We ran MACE-MPA-0+D3(BJ) (machine-learned potential) on zinc monoxide(10-10) surface (thickness t = 5.6 Å) and found that its surface energy is 1.12 J/m2.